DFT results

Task: estimate the r2SCAN result for the (10-14) surface of MgZnTi2O6 [R3].
Answer: surface formation energy 1.1 J m⁻²

Q: What does r2SCAN give for the (151) face of Gd2Ni8P [#38]?
A: The surface formation energy is 1.8 J m⁻².

Task: estimate the PBEsol result for the (110) face of Fe13Ge2 [#2].
Answer: surface formation energy 2.5 J m⁻²

Q: What does r2SCAN give for the (101) face of Cu2MgGeTe4 [#121]?
A: The surface formation energy is 0.4 J m⁻².

Q: What does r2SCAN give for the (107) face of C11b Ti2Pd?
A: The surface formation energy is 2.1 J m⁻².

Task: estimate the r2SCAN result for the (111) face of UZr3Tc4 [#47].
Answer: surface formation energy 2.1 J m⁻²

Q: What does r2SCAN give for the (10-14) surface of YScS2 [R-3m]?
A: The surface formation energy is 0.6 J m⁻².

Q: What does r2SCAN give for the (11-23) surface of akimotoite (MgSiO3) [R-3]?
A: The surface formation energy is 1.3 J m⁻².

Task: estimate the r2SCAN result for the (21-31) face of LuMg2Cr3S8 [#166].
Answer: surface formation energy 0.9 J m⁻²

Task: estimate the r²SCAN+rVV10 result for the (100) surface of orthorhombic SiSe2 [Ibam].
Answer: surface formation energy 0.1 J m⁻²

Q: What does r2SCAN give for the (110) face of VMn2B4 [#71]?
A: The surface formation energy is 2.7 J m⁻².

Task: estimate the r2SCAN result for the (321) surface of La12Ni6Zn [Im-3] (no spin) (remark: perhaps lowered by a distortion).
Answer: surface formation energy 0.9 J m⁻²

Q: What does r2SCAN give for the (110) surface of Li2SnGeS4 [I-42m]?
A: The surface formation energy is 0.4 J m⁻².

Q: What does r2SCAN give for the (110) face of Sc2FeRh5B2 [#127]?
A: The surface formation energy is 2.3 J m⁻².

Task: estimate the r2SCAN result for the (10-12) face of Ti3TaIn2N2 [#156].
Answer: surface formation energy 1.7 J m⁻²

Q: What does r2SCAN give for the (11-1) face of yttrium disulfide (YS2) [#12]?
A: The surface formation energy is 0.5 J m⁻².